Formula & Symmetry & Case & Functional & Remark & Result \\
\hline
hydroxylated m-HfO2(001) at a bridging OH coverage of 7.6 nm⁻² & - & surface Hf atom (bonded to 6 O, and to N of the adsorbate; 1.1 Å below the adsorbate-free surface's top heavy atom) beside intact adsorbed N2H4, areal coverage of 0.95 per square nanometer & r²SCAN on r²SCAN+rVV10 geometries & - & Bader charge of Hf (ground state) 2.62 e; Bader charge of Hf (with the core hole, counting its charge) 2.77 e \\
β-Si3N4(0001) with 6.0 F and 6.0 NH per nm² & - & Hf atom (bonded to 4 O, and to F of the surface) of intact adsorbed Hf(OMe)4, coverage 0.67 per nm² & r²SCAN on r²SCAN+rVV10 geometries & at best metastable, as a reacted form is lower & Bader charge of Hf (ground state) 2.58 e; Bader charge of Hf (with the core hole, counting its charge) 2.73 e; adsorbate's gain of Bader electrons with the core hole (which overstates the charge transfer) 0.07 \\
α-Al2O3 & R-3c & C on O's site next to Hf on Al's site, charge +1, atom: Hf with 5 O at 1.97 to 2.20 Å and 1 C at 2.17 Å, part of the defect & DFT-r2SCAN & - & Bader charge of Hf (ground state) 2.48 e \\